Calculated properties

Measurements on Cu0.2Au0.8 (alloy) find a mean surface energy of 1.14 J/m² (1123 K).
Task: estimate the DFT-PBE result for the (001) Au<sub>4</sub>Cu surface in C2/m, No. 12 (11.7-Å-thick slab).
Answer: surface energy γ 0.73 J/m^2

Task: estimate the DFT (LDA) result for the (001) TiNbN<sub>2</sub> surface in I4<sub>1</sub>/amd, No. 141 (8.7-Å-thick slab) (remark: doubtful: it includes the strain energy of another functional's geometry).
Answer: surface energy γ 1.92 J/m^2